Simulation summary

| Crystal | Case | Theory | O–H internuclear separation for the new bond in the second-listed product [angstrom] | Mayer bond order of the new O-H bond in the second product | q$_{Hirshfeld}$(O) in product 2 [e] |
|---|---|---|---|---|---|
| gas-phase abstraction by OH from the cobalt complex Co(tmeda)Cl$_{2}$, yielding Co(CH$_{3}$N(CH$_{3}$)CH$_{2}$CHN(CH$_{3}$)CH$_{3}$)Cl$_{2}$ and H$_{2}$O | tmeda: tetramethylethylenediamine | ωB97X-D3(BJ) | 0.96 | 1.00 | -0.33 |